Computed values

tetragonal ZrLi intermetallic (#129), (100) surface, 7.5 Å slab | DFT-r2SCAN | electronic DOS in a window of about ±0.2 eV centered on the Fermi energy 0.859 states/eV per atom
cubic PbGe (lead germanide) (#216) | optB88-vdW | electronic DOS in a window of about ±0.2 eV centered on the Fermi energy 0.206 states/eV per atom | mean magnitude of the group velocity on the Fermi surface 8.061 10⁵ m/s
GdYN2 (P4/mmm), (110) surface, 7.3 Å film | DFT-PBEsol | electronic DOS in a window of about ±0.2 eV centered on the Fermi energy 0.016 states/eV per atom | maximum spin magnetic moment on a single atom 6.786 μ_B
orthorhombic Ti2WSi6 (titanium tungsten silicide) (#21), (001) surface, 19.4 Å slab | DFT-PBEsol | electronic DOS in a window of about ±0.2 eV centered on the Fermi energy 0.516 states/eV per atom
Si2CGe (P3m1), (11-20) surface, 5.1 Å film | DFT-r2SCAN | electronic DOS in a window of about ±0.2 eV centered on the Fermi energy 0.397 states/eV per atom
orthorhombic AuAl intermetallic (#62), (001) surface, 12.5 Å slab | WC | electronic DOS in a window of about ±0.2 eV centered on the Fermi energy 0.328 states/eV per atom
Pt2GeSi (Pmma), (100) surface, 4.9 Å film | r²SCAN+rVV10 | electronic DOS in a window of about ±0.2 eV centered on the Fermi energy 0.149 states/eV per atom
tetragonal LaRhGe3 (lanthanum rhodium germanide) (#107) | DFT-PBE | electronic DOS in a window of about ±0.2 eV centered on the Fermi energy 0.341 states/eV per atom
hexagonal WCu5 intermetallic (#182), (10-10) surface, 3.9 Å slab | revPBE | electronic DOS in a window of about ±0.2 eV centered on the Fermi energy 0.560 states/eV per atom
monoclinic MnFe2CoNi2 intermetallic (#10) | DFT-PBE | electronic DOS in a window of about ±0.2 eV centered on the Fermi energy 0.704 states/eV per atom | spin polarization P close to the Fermi level -42.71 % | maximum spin magnetic moment on a single atom 3.098 μ_B
cubic IrSi2 (iridium silicide) (#225), (111) surface, 16.4 Å slab | vdW-DF-C09 | electronic DOS in a window of about ±0.2 eV centered on the Fermi energy 0.421 states/eV per atom
α-ZrSi (Pnma), (100) surface, 3.5 Å film | DFT (LDA) | electronic DOS in a window of about ±0.2 eV centered on the Fermi energy 0.937 states/eV per atom